When the La_Hf–V_O complex in monoclinic HfO2 (P21/c, monoclinic) (charge 0, spin 1/2, on the O site with 3 Hf at a mean 2.08 Å, about C1 symmetry, nucleus: O with 3 Hf at 2.06 to 2.17 Å, 3.72 Å from the atom with the most spin) is calculated with DFT-HSE06, the ¹⁷O isotropic hyperfine coupling constant is -9.82 MHz, the anisotropic part b of the ¹⁷O hyperfine interaction (A∥ = a_iso + 2b) is -1.90 MHz, the ¹⁷O C_Q is 1.59 MHz, the asymmetry of the EFG tensor is 0.51, the net spin within the atom's Voronoi cell is 0.042 electrons and the site-projected net spin of s character (PAW sphere) is 0.001 electrons.
When the point defect C_O in quartz (SiO2) (P3221, trigonal) (charge -1, spin 1/2, about C1 symmetry, nucleus: O with 2 Si at 1.59 to 1.64 Å, 2.81 Å from the atom with the most spin) is calculated with DFT-HSE06, the ¹⁷O isotropic hyperfine coupling constant is -5.89 MHz, the anisotropic part b of the ¹⁷O hyperfine interaction (A∥ = a_iso + 2b) is -1.17 MHz, the ¹⁷O C_Q is -5.23 MHz, the asymmetry of the EFG tensor is 0.30, the net spin within the atom's Voronoi cell is 0.007 electrons and the site-projected net spin of s character (PAW sphere) is 0.001 electrons.
When the point defect Sb_Al in α-Al2O3 (R-3c, rhombohedral) (charge +1, spin 1/2, about C3 symmetry, nucleus: O with 4 Al at 1.84 to 2.00 Å, 4.2 Å from the atom with the most spin, mean of 3 alike) is calculated with r²SCAN on HSE06 geometries (remark: this charge is never the stable one; in a test radical the isotropic part was over 25% off the all-electron value), the ¹⁷O isotropic hyperfine coupling constant is -6.82 MHz and the anisotropic part b of the ¹⁷O hyperfine interaction (A∥ = a_iso + 2b) is -1.35 MHz.